Simulation summary

At the transition-state theory with Eckart tunneling on PBE0-D3(BJ)//ωB97X-D3(BJ) level, the gas-phase abstraction Ir(acac)(cod) + CH3 → Ir(CH3C(O)CHC(CH2)O)(cod) + CH4 (acac: acetylacetonate, cod: 1,5-cyclooctadiene) (remark: not checked against measurements) shows a common logarithm of the high-pressure limiting rate coefficient in cm³ molecule⁻¹ s⁻¹ at 100 °C of -15.5, a common logarithm of the high-pressure limiting rate coefficient in cm³ molecule⁻¹ s⁻¹ at 200 °C of -15.1, a common logarithm of the high-pressure limiting rate coefficient in cm³ molecule⁻¹ s⁻¹ at 300 °C of -14.7 and a common logarithm of the high-pressure limiting rate coefficient in cm³ molecule⁻¹ s⁻¹ at 400 °C of -14.4. According to RPBE//r2SCAN+rVV10, the reaction AsH2C(CH3)3(g) + CH3* → AsHC(CH3)3* + CH4(g) (exchange with a surface group; the molecule's H atom bonds to the surface group's C atom, and the rest of the molecule stays on the surface) at a surface Ga atom on otherwise adsorbate-free GaAs(110) surface (As-H at a neighbouring site, 1.35 nm² periodic surface cell) (remark: not checked against measurements) has an adsorption energy before reaction (negative if bound) of -0.04 eV, an overall reaction energy, from separated reactants to separated products of -0.51 eV, an energy of reaction from isolated reactants to isolated products, at the best site identified of -0.61 eV, a reaction energy from separated reactants to adsorbed products, before desorption of -0.31 eV and a product desorption energy of -0.21 eV. According to HSE06 ΔSCF on r2SCAN+rVV10 geometries, a C atom (bonded to H and 2 C; one of 3 alike) of intact adsorbed pyridine on bare zinc-blende ZnS(110) (adsorbed at a surface density of 0.82 × 10¹⁴ per cm²) (remark: not checked against measurements; less sure, as electrons probably drifted into a level that the hole pulls down) has a C 1s core-level shift relative to C bonded to H and 2 C in gas-phase pyridine, averaged over 3 such atoms of 0.03 eV. According to rev-vdW-DF2 with spin-orbit coupling, monolayer HfS2 on a polar monolayer of CuGaP2Se6 (√3×√3 on 1×1 cells, rotated by 30°, the polar layer strained to fit, the polar layer's dipole away from HfS2, which lies on its side without the Cu) (remark: not checked against measurements) has an E_VBM(HfS2) − E_VBM(polar layer) of -0.696 eV, a valence-band maximum (VBM) energy of HfS2 aligned to the vacuum beneath the polar layer of -6.049 eV, an E_CBM(HfS2) − E_CBM(polar layer) of -0.391 eV and a HfS2 CB edge vs. vacuum below the polar layer of -4.941 eV. According to RPBE at r2SCAN's lattice, the Fe-Be pair (Fe_Ga–Be_i) in wurtzite GaN [P6_3mc, #186] (charge +2, Cs symmetry, local vibrational mode: the 2nd highest of 5) has a harmonic frequency ω of 819 cm-1. At the PBE0-D3(BJ)//ωB97X-D3(BJ) level, the gas-phase dissociative ionization e⁻ + Cu(OH)(iPr-amd) → Cu(OH)⁺ + iPr-amd + 2 e⁻ (iPr-amd: N,N'-diisopropylacetamidinato) (remark: not checked against measurements) shows a reaction threshold energy from thermochemistry at 0 K of 12.03 eV. At the r2SCAN level, Y on Ca's site next to a vacancy of Ca in CaF2 [Fm-3m] (charge -1) (remark: such values missed their lab check, which had only other elements) shows a F 1s initial-state CLS (binding-energy scale, perfect-crystal reference) of one atom at a distance of 1.4 Å from the defect centre of -0.40 eV, a F 1s initial-state CLS (binding-energy scale, perfect-crystal reference) of one atom at a distance of 1.5 Å from the defect centre of -0.40 eV, an initial-state F 1s core-level shift (CLS) in binding energy vs. pristine bulk, mean over 4 atoms 3.0 Å from the defect centre of 0.06 eV, an initial-state F 1s core-level shift (CLS) in binding energy vs. pristine bulk, mean over 4 atoms 3.2 Å from the defect centre of -1.20 eV, an initial-state F 1s core-level shift (CLS) in binding energy vs. pristine bulk, mean over 2 atoms 4.0 Å from the defect centre of 0.17 eV and a Ca 2p initial-state CLS (binding-energy scale, perfect-crystal reference) of one atom at a distance of 4.2 Å from the defect centre of -0.64 eV. According to r2SCAN molecular dynamics, one impact of a neutral 15 eV Ar atom on bare a-Al2O3 (incidence along the surface normal, lateral distance 0.79 Å to the O atom 0.6 Å below the top and 0.88 Å to the Al atom 1.2 Å below the top, slab temperature 0 K) (remark: not checked against measurements; the total energy wasn't well conserved; one trajectory, not a mean; a learned potential made the glass) has an E_kin(reflected Ar) of 1.53 eV and an E_f/Ei of the scattered Ar of 10.2 %. According to r2SCAN, an In atom (bonded to 5 O; 2.67 Å from the defect) at an O vacancy (charge +2; the missing O was bonded to 3 In; nearest metals In at 2.7 Å, In at 2.7 Å, Ga at 2.8 Å, In at 2.9 Å and In at 3.2 Å) in a-InGaO (In:Ga = 1:1) (remark: such values missed their lab check, which had only other elements; a learned potential made the glass) has a ¹¹⁵In NQCC (C_Q) of -196 MHz and an EFG asymmetry parameter η of 0.47. At the r2SCAN level, Ti2AlC [P63/mmc] (MAX-phase structure, in tension along [0001], other stresses relaxed) shows a lowest normal-mode frequency of a small supercell at tensile strain ε = 17.5% (centre-of-mass translations omitted, negative for an unstable mode) of 1.73 THz. At the optB88-vdW//rev-vdW-DF2 level, the dissociation of adsorbed MoCl5 into adsorbed MoCl4 and Cl on I-covered, Si-terminated tetragonal MoSi2(112) (5.6 I nm⁻²) (simulation cell of 1.24 nm² in the surface plane) (remark: this method puts whole depositions too far uphill; the surface itself rearranges; the layer rearranges into a higher form than its reference, and a lower one may exist; the search may have missed a lower arrangement of the layer) shows an energy of reaction with all species adsorbed separately of 0.14 eV. According to r2SCAN+rVV10, a free-standing (110) film of 6 cation layers cut from tetragonal (P42/nmc) ZrO2 (indexed on a 3.6 × 3.6 × 5.2 Å cell, with 1 HCl taken up on each face per 26 Å² cell) (remark: not checked against measurements; it may have no barrier to the lower form; sensitive to the arrangement of H; only metastable) has an average bond length of OH bonded to 2 cations on the surface with the lower vacuum level of 2.08 Å and an average Bader charge q(OH) at sites with 2 nearest-neighbour cations on the face of lower vacuum level of -0.64 e. According to PW6B95-D3(BJ)//ωB97X-D3(BJ), the gas-phase ligand exchange Ir(hfac)(CO)2 + BH3 → IrH(CO)2 + BH2OC(CF3)(CHC(CF3)(O)) (hfac: hexafluoroacetylacetonate) (remark: not checked against measurements) has a H(TS) − ΣH(isolated starting reactants) at 298 K for step 2 of 2 on the singlet path of -37.4 kJ mol⁻¹. According to PBEsol on HSE06 geometries, interstitial H (charge -1; 2.5 Å into the amorphous SiO2 from the SiO2/Hf0.5Zr0.5O2 interface nearest the channel's lower face; nearest its centre are H at 0.0 Å, Si at 1.5 Å and O at 2.3 Å) in a stack of Hf0.5Zr0.5O2/SiO2 gate stack on Si(001) (remark: atoms' shifts narrowly missed their lab check; one small model of the interface; atoms move off their sites) has an initial-state shift in the 2p binding energy of one silicon atom caused by the defect centered 3.1 Å away of 0.49 eV, an initial-state shift in the 2p binding energy of one silicon atom caused by the defect centered 3.2 Å away of -0.91 eV, an initial-state shift in the 1s binding energy of one oxygen atom caused by the defect centered 3.2 Å away of -0.02 eV, an initial-state shift in the 2p binding energy of one silicon atom caused by the defect centered 3.3 Å away of 0.10 eV, an initial-state shift in the 1s binding energy of one oxygen atom caused by the defect centered 3.3 Å away of 0.07 eV and an initial-state shift in the 1s binding energy of one oxygen atom caused by the defect centered 3.4 Å away of 0.04 eV. According to r2SCAN+rVV10, Ca,Ta-codoped polar orthorhombic HfO2 (Pca2₁) with 3.12% Ca and 6.25% Ta on the cation sites (stress-free cell, one SQS of composition Hf29Ta2CaO64, uniform +P to -P reversal, polar ↔ spacer layers) (remark: this method missed its lab check; another path to the same state is lower; real films switch at far lower fields) has an Ec (intrinsic, max. path slope, forward) of 15.3 MV/cm and a backward intrinsic coercive field (maximum-slope estimate from the switching path) of 14.4 MV/cm. According to r2SCAN ΔSCF, a Ti-on-Al substitution (Ti_Al) in zinc blende AlAs [F-43m, #216] (charge +1, atom: Al with 4 As at 2.45 to 2.50 Å, 4.0 Å from the defect) (remark: such values missed their lab check, which had only other elements; one k-point can split like atoms by about 0.3 eV) has an Al 2p core-level shift relative to the perfect crystal of 0.35 eV, an Al 2p initial-state CLS vs. defect-free bulk of 0.37 eV and a final-state term of the Al 2p CLS (referenced to the defect-free bulk) of -0.02 eV. At the LAK on r2SCAN geometries level, an In atom (neighbours O at 2.07, 2.11, 2.17 and 2.22 Å; H at 1.88 Å; nearest metal Zn at 3.01 Å; 1.88 Å from the defect) at interstitial H (charge -1; as H on metal; nearest metals In at 1.9 Å, Zn at 2.0 Å, In at 2.2 Å, In at 3.0 Å and In at 3.4 Å) in amorphous In-Zn oxide (In:Zn = 1:1) (remark: such values missed their lab check, which had only other elements; a learned potential made the glass; usually not the lowest form at this charge; includes a lasting rearrangement of the glass) shows a ¹¹⁵In NQCC (C_Q) of 241 MHz and an EFG asymmetry parameter η of 0.46. At the transition-state theory on HSE06-D3(BJ)//r2SCAN+rVV10 level, the etch step *AsH + HCl(g) → Cl (on 1 In) + *AsH-H (HCl splitting its H-Cl bond; once the site has reacted with 1 HCl) on bare (110) surface of In0.5Ga0.5As (periodic slab with a lateral area of 1.46 nm²) (remark: not checked against measurements; a barrierless path may exist; the alloy is an ordered stand-in) shows a log10 of the rate of passage through the TS in s⁻¹ per free site from the gas-phase reactant at 1 Torr and 250 °C of 1.6, a log10 of the rate of passage through the TS in s⁻¹ per free site from the gas-phase reactant at 1 Torr and 600 °C of 2.2, a log10 of the elementary-step rate constant in s⁻¹ from the adsorbed state at T = 25 °C of -2.2, a log10 of the elementary-step rate constant in s⁻¹ from the adsorbed state at T = 250 °C of 4.4 and a log10 of the elementary-step rate constant in s⁻¹ from the adsorbed state at T = 600 °C of 7.9. According to rev-vdW-DF2 on r2SCAN+rVV10 geometries, one O atom on free-standing graphene with a four-atom hole (one C and its three neighbours) whose 6 rim atoms each carry one H (remark: barely checked against measurements) has a binding energy at the most stable site (relative to the free atom, positive if bound) of 5.11 eV, a deepest-site energy referenced to half the gas-phase O2 energy, negative if favorable of -2.04 eV and an energy relative to an adatom on the pristine sheet, at its deepest site of -2.93 eV. At the r2SCAN+rVV10 level, the reaction W(CO)5* → W(CO)4* + CO* (further dissociation; following W(CO)6 → W(CO)5* + CO*; the grafted W is bonded to three Al of the surface) on adsorbate-free Al(111) (1.10 nm² slab cell) (remark: not checked against measurements) shows a reaction energy ΔE of 0.52 eV and an energy of reaction to the product, lowest-energy site found of 0.38 eV. At the RPBE on r2SCAN+rVV10 geometries level, a RuAl(110)/Pca2_1-Hf0.5Zr0.5O2(001)/RuAl(110) heterostructure under short-circuit boundary conditions (8 cation planes thick, ordered alloy, CsCl-type RuAl strained to fit the film, abrupt single-domain model, polarization counted from cubic fluorite, with 1 O removed for each outermost cation at its top interface, polarized away from the top interface) (remark: not checked against measurements; includes any change in the interface's reconstruction) shows a reduction energy of the stoichiometric interface (relative to O2 at 0 K, uncorrected) of 3.04 eV per O removed. According to HISS, the Si-Si pair (Si_Hf–Si_Hf) in m-HfO2 (total magnetization (μB): 0 for q = -2, 1 for q = -3, metastable minimum for q = -2) (remark: a lower electronic state was found; one charge is never the lowest (negative U); the pair isn't bound at some charges; one vibration describes it poorly; from an extrapolated curve; such barriers missed their lab check, and real ones can be far lower) has a classical electron trapping barrier from configuration-coordinate potential energy curves, defect charge -2 before capture of 1.30 eV and a non-radiative electron-capture barrier by Marcus theory, starting from charge state -2 of 0.58 eV. At the r2SCAN with half a core hole level, an O atom (neighbours In at 2.05 Å (which has 6 O), In at 2.08 Å (6 O), In at 2.15 Å (6 O)) in a-InGaO (In:Ga = 2:1) (no defects, quench #6, broadening = 1 eV, energy calibrated to expt. ZnO peak) (remark: not checked against measurements; a learned potential made the glass) shows a maximum cross-section σ_max of the 1st of 3 O K-edge absorption peaks of 1.04 Mb, an O K-edge XAS peak cross-section (peak 2 of 3) of 0.78 Mb and an O K-edge NEXAFS cross section at the 3rd of 3 maxima of 0.95 Mb. According to PBEsol, amorphous Rh65Ta35 (melt-quenched) (remark: a learned potential made the glass) has a Fermi-level density of states of 0.68 states/(eV atom). According to r2SCAN ΔSCF on r2SCAN+rVV10 geometries, an N atom (bonded to 2 C and Zr; accepting an H bond from N; one of 4 alike) of intact adsorbed Zr(NMe2)4 on Si(100)(2×1) with 0.5 ML NH2 and 0.5 ML H paired on each dimer, with NH2 confined to one side of the row (adsorbed at a surface density of 0.85 × 10¹⁴ per cm²) (remark: not checked against measurements) has a N 1s BE shift vs. N bonded to 2 C and Zr in TDMAZ vapor of -1.28 eV, a ΔEB(N 1s), initial-state part (vs. N bound to 2 C and Zr in gas-phase Zr(NMe2)4) of -0.18 eV and a ΔBE_FS(N 1s) vs. N bonded to 2 C and Zr in gas-phase Zr(N(CH3)2)4 of -1.10 eV. At the r2SCAN+rVV10 level, the band of the antisymmetric C-H stretch of CH3 bonded to C (the highest in wavenumber of 3 such; one mode per cell) at the reacting site after the step ZnEt2 → ZnEt* + Et* on adsorbate-free Mo(110) (lateral cell size 1.1 nm²) (remark: such values missed their lab check in r2SCAN+rVV10; the product may have lower forms) shows a harmonic frequency ω of 3119 cm-1, an anharmonic frequency (Morse estimate) of 2988 cm-1 and a harmonic wavenumber ν̃ of the deuterated analogue (D instead of H) of 2315 cm-1. According to HISS, interstitial H near the interface of SiO2 on relaxed Si0.25Ge0.75(001) (on the a-SiO2 side, 1.2 Å from interface 2, bonds: 1 Ge at charge +1, 1 Si at charge -1) (remark: one site in one model; its rebonding leaves an atom further out short of a bond; its depth differs with its charge; the same calculation in HSE06 missed its lab check) has a +1/-1 trap level above the Si0.25Ge0.75 valence band edge of 0.35 eV. According to HSE06, a Rh-on-Ti substitution (Rh_Ti) in rutile TiO2 (charge +2, spin 3/2, about C2 symmetry, nucleus: O with 3 Ti at 1.93 to 1.99 Å, 4.5 Å from the atom with the most spin, mean of 4 alike) (remark: the ground state is unsure; the sign means little, as η is near 1) has a ¹⁷O NQCC of 1.52 MHz and an EFG asymmetry parameter η of 0.90. According to DD-RSH-CAM, Cd on Nb's site in ferroelectric LiNbO3 [R3c] (remark: a charge may not be stable) has a (3+/+) defect level above the top of the valence band of 1.99 eV, a (3+/+) defect level below the bottom of the conduction band of 4.20 eV, a (+/2-) defect level above the top of the valence band of 2.45 eV, a (+/2-) defect level below the bottom of the conduction band of 3.75 eV, a (2-/3-) defect level above the top of the valence band of 2.49 eV and a (2-/3-) defect level below the bottom of the conduction band of 3.71 eV. According to r2SCAN with half a core hole, an O atom (neighbours Ga at 1.87 Å (which has 4 O), Ga at 1.88 Å (4 O), In at 2.16 Å (5 O); 2.72 Å from the defect) at an O vacancy (charge +2; the missing O was bonded to 2 In and 1 Ga; nearest metals In at 2.2 Å, Ga at 2.8 Å, In at 3.0 Å, Zn at 3.2 Å and Ga at 3.3 Å) in amorphous In-Ga-Zn-O (In:Ga:Zn = 1:3:2) (broadening width 1 eV, energies corrected to reproduce the experimental peak in ZnO) (remark: not checked against measurements; a learned potential made the glass) has a maximum cross-section σ_max of the 1st of 2 O K-edge absorption peaks of 1.30 Mb and an O K-edge XAS peak cross-section (peak 2 of 2) of 1.14 Mb. According to r2SCAN+rVV10, the band of the symmetric Si-N stretch of N bonded to two C and Si (mixed with the Si-C stretch of CH3 bonded to Si; symmetric N-C stretch of CH3 bonded to N; one mode per cell) at the reacting site after the step O-H* + SiMe2(NMe2)2 → O-SiMe(NMe2)2* + CH4 on (101)-oriented alpha-cristobalite SiO2 with 4.9 Q3 Si-OH surface sites per nm² (lateral cell size 1.6 nm²) (remark: such values missed their lab check in r2SCAN+rVV10; the product may have lower forms; less sure, as it couples to atoms that were held) has a harmonic frequency ω of 577 cm-1 and a harmonic wavenumber ν̃ of the deuterated analogue (D instead of H) of 521 cm-1. At the optB88-vdW on rev-vdW-DF2 geometries level, an ordered monolayer of the carboxylic acid C12H24O3 (R-COOH → RCOO* + ½ H2, R = 11-hydroxyundecyl) on bare Co(0001) (5.44 molecules per nm², 2 per cell) (remark: not checked against measurements; uncertain by about 0.2 μB) shows a Δμ_spin of the ferromagnetic slab (coated − uncoated) of -0.1 μB per molecule.